hydroxylated monoclinic HfO2(001), with 7.6 bridging OH per nm², then modified (OH replaced by Br: 3.8 per nm²), recoil ejection of Br from the surface, kick along the outward normal to the Br atom, which has 2 Br-Hf bonds to the surface and lies 0.87 Å below the highest atom, 1.06 nm² cell at 0 K / r²SCAN molecular dynamics (remark: not checked against measurements; the fragment may still share charge with the slab where its flight was stopped) / threshold recoil energy 6.14 eV / ratio of the threshold recoil energy to the frozen-atom removal energy 1.13
Si₀.₅Ge₀.₅(100)-(2×1) with one H per dimer atom and 6.5 F per nm² substituted for H, recoil ejection of Si from the surface, kick along the outward normal to the Si atom and not to its ligands, which has 3 Si-F and 1 Si-Ge bonds to the surface or its ligands and lies 0.98 Å below the highest atom, 1.22 nm² cell at 0 K / r²SCAN molecular dynamics (remark: not checked against measurements; may be off, as the trajectory didn't conserve energy well; it passes close to another atom) / threshold recoil energy (at which the Si leaves as SiF3) 5.40 eV
monoclinic-phase ZrO₂ (1̄11), bare prior to replacing O with 2 F (6.8 per square nanometre), recoil ejection of ZrF from the surface, ZrF with its bridging ligands kicked collectively along the outward normal, 4 Zr–O + 3 Zr–F + 1 F–Zr bonds to the surface, Zr depth 2.95 Å below the top atom, cell area 1.33 nm², 0 K / r²SCAN molecular dynamics (remark: not checked against measurements; may be off, as the trajectory didn't conserve energy well; it passes close to another atom; the threshold for a recoil of one of its atoms alone could be quite different) / threshold recoil energy (at which the Zr leaves as ZrF2O) 13.7 eV
rearranged form of bare β-Ga2O3(010), then modified (O replaced by 2 Cl: 0.7 per nm²), recoil ejection of Cl from the surface, topmost Cl, bonded to 2 Ga atoms of the slab, initial velocity along the outward normal, 1.37 nm² supercell, T = 0 K / r²SCAN molecular dynamics (remark: not checked against measurements) / threshold recoil energy 5.70 eV / ratio of the threshold recoil energy to the frozen-atom removal energy 1.23
Si(110):H (1 H per top Si) after H → F exchange at 4.8 sites/nm², recoil ejection of SiF from the surface, center-of-mass impulse on SiF along the outward normal, with its Si atom 1.29 Å below the highest atom and 3 Si-Si bonds to the substrate, cell area 1.25 nm², T = 0 K / r²SCAN molecular dynamics (remark: this method missed its lab check on differences between elements' cohesive energies; a weaker kick sends it skimming sideways, and might free it in the end; the threshold for a recoil of one of its atoms alone could be quite different) / threshold recoil energy 9.25 eV / ratio of the threshold recoil energy to the frozen-atom removal energy 1.41
initially adsorbate-free Mo(110) slab with N added at an areal density of 1.2 nm⁻², recoil ejection of N from the surface, topmost N, bonded to 4 Mo atoms of the slab, initial velocity along the outward normal, 0.84 nm² supercell, T = 0 K / r²SCAN molecular dynamics (remark: this method missed its lab check on differences between elements' cohesive energies) / threshold recoil energy 6.77 eV / ratio of the threshold recoil energy to the frozen-atom removal energy 1.03
clean Cu(100) surface, recoil ejection of Cu from the surface, kick 50° from the outward normal at a random open azimuth to the outermost Cu, which has 8 Cu–Cu bonds to the surface, 1.01 nm² cell at 0 K / r²SCAN molecular dynamics (remark: this method missed its lab check on differences between elements' cohesive energies; may be off, as the trajectory didn't conserve energy well; it probably has to squeeze past another atom; a weaker kick sends it skimming sideways, and might free it in the end) / threshold recoil energy 8.77 eV / ratio of the threshold recoil energy to the frozen-atom removal energy 1.93
AlN(0001), with OH on three in four of the top Al atoms and H2O on the rest, recoil ejection of Al(OH) from the surface, kick along the outward normal to the group Al(OH) as a whole, which has 3 Al-N bonds to the surface and whose Al lies 2.28 Å below the highest atom, 1.00 nm² cell at 0 K / r²SCAN molecular dynamics (remark: not checked against measurements; may be off, as the trajectory didn't conserve energy well; the threshold for a recoil of one of its atoms alone could be quite different) / threshold recoil energy 12.3 eV / ratio of the threshold recoil energy to the frozen-atom removal energy 1.25
(100)-oriented TiN with 5.6 × 10¹⁴ oxygen atoms/cm² added to its bare surface, recoil ejection of TiO2 from the surface, outward kick normal to the surface on all of TiO₂ including shared ligands, 2 Ti-N and 2 O-Ti bonds to the surface, Ti 1.04 Å below the highest atom, A = 0.71 nm², T = 0 K / r²SCAN molecular dynamics (remark: not checked against measurements; the threshold for a recoil of one of its atoms alone could be quite different) / threshold recoil energy 16.3 eV / ratio of the threshold recoil energy to the frozen-atom removal energy 1.37
α-quartz SiO₂(0001) with 9.7 geminal silanols per nm² after addition of 4.2 HCl per nm², recoil ejection of H2O from the surface, 1.44 nm² cell, 0 K, initial velocity along the outward normal given to the whole H₂O unit, which is anchored by 1 O-Si bond and whose O sits 3.30 Å below the top atom / r²SCAN molecular dynamics (remark: not checked against measurements; may be off, as the trajectory didn't conserve energy well; it probably has to squeeze past another atom; the threshold for a recoil of one of its atoms alone could be quite different) / threshold recoil energy 6.91 eV / ratio of the threshold recoil energy to the frozen-atom removal energy 1.54
bare In0.5Ga0.5As(110), recoil ejection of Ga from the surface, kick 25° from the outward normal at a random open azimuth to the Ga atom, which has 3 Ga-As bonds to the surface and lies 0.84 Å below the highest atom, 1.46 nm² cell at 0 K / r²SCAN molecular dynamics (remark: not checked against measurements; a weaker kick sends it skimming sideways, and might free it in the end) / threshold recoil energy 6.93 eV / ratio of the threshold recoil energy to the frozen-atom removal energy 1.18
bare GaN(10-10), recoil ejection of Ga from the surface, kick along the outward normal to the Ga atom, which has 3 Ga-N bonds to the surface and lies 0.26 Å below the highest atom, 0.99 nm² cell at 0 K / r²SCAN molecular dynamics (remark: not checked against measurements) / threshold recoil energy 10.2 eV / ratio of the threshold recoil energy to the frozen-atom removal energy 1.14